Calculated properties

[PBEsol] MgTi4N5 [Immm, #71]: ω_log = 36.0 meV, London magnetic penetration depth of the defect-free crystal = 48 nm, intrinsic coherence length ξ0 = 83 nm, spread of SC gap Δ(k) over the FS = 52 %, λep⟨(ħω)²⟩ = 1153 meV²
[PBEsol] Ba3Pd6In5 [Immm, #71]: ω_log = 7.9 meV, London magnetic penetration depth of the defect-free crystal = 66 nm, intrinsic coherence length ξ0 = 1004 nm, λep⟨(ħω)²⟩ = 49 meV²
[r2SCAN] YZr2N3 [P-3m1, #164], spin-orbit: if heavy: ω_log = 32.2 meV, clean-limit London penetration depth (r2SCAN, with any spin-orbit correction) = 41 nm, r2SCAN superconducting coherence length in the clean limit, including any spin-orbit correction = 113 nm, superconducting gap variation across the Fermi surface (r2SCAN, SOC-corrected where applicable) = 46 %, λ⟨ω²⟩ (r2SCAN, with any SOC correction) = 1007 meV²
[r2SCAN] ZrPt6Ga [P4/mmm, #123]: ω_log = 10.0 meV, λep⟨(ħω)²⟩ with the r²SCAN functional = 44 meV²
[r2SCAN] SmNi2Ge2 [I4/mmm, #139], spin-orbit: if heavy: ω_log = 11.9 meV, clean-limit London penetration depth (r2SCAN, with any spin-orbit correction) = 49 nm, r2SCAN superconducting coherence length in the clean limit, including any spin-orbit correction = 728 nm, λ⟨ω²⟩ (r2SCAN, with any SOC correction) = 115 meV²
[PBEsol] DyIrGe [Pnma, #62]: ω_log = 11.4 meV, λep⟨(ħω)²⟩ = 73 meV²
[r2SCAN] TiNi3Al2 [P-3m1, #164], spin-orbit: if heavy: ω_log = 17.7 meV, λ⟨ω²⟩ (r2SCAN, with any SOC correction) = 83 meV²
[PBEsol] Nb4InC2 [Cmcm, #63]: ω_log = 21.0 meV, London magnetic penetration depth of the defect-free crystal = 72 nm, intrinsic coherence length ξ0 = 178 nm, spread of SC gap Δ(k) over the FS = 56 %, λep⟨(ħω)²⟩ = 511 meV²
[PBEsol] Lu2NS [P6_3/mmc, #194]: ω_log = 24.0 meV, London magnetic penetration depth of the defect-free crystal = 54 nm, intrinsic coherence length ξ0 = 4621 nm, λep⟨(ħω)²⟩ = 374 meV²
[PBEsol] YB2C2 [P4/mbm, #127]: ω_log = 38.2 meV, London magnetic penetration depth of the defect-free crystal = 45 nm, intrinsic coherence length ξ0 = 700 nm, spread of SC gap Δ(k) over the FS = 31 %, λep⟨(ħω)²⟩ = 1240 meV²
[r2SCAN] Zr2Cd3 [I4/mmm, #139], spin-orbit: if heavy: ω_log = 9.3 meV, clean-limit London penetration depth (r2SCAN, with any spin-orbit correction) = 52 nm, r2SCAN superconducting coherence length in the clean limit, including any spin-orbit correction = 211 nm, superconducting gap variation across the Fermi surface (r2SCAN, SOC-corrected where applicable) = 90 %, λ⟨ω²⟩ (r2SCAN, with any SOC correction) = 131 meV²
[PBEsol] TiNb5C5 [C2/m]: ω_log = 32.6 meV, London magnetic penetration depth of the defect-free crystal = 66 nm, intrinsic coherence length ξ0 = 644 nm, λep⟨(ħω)²⟩ = 818 meV²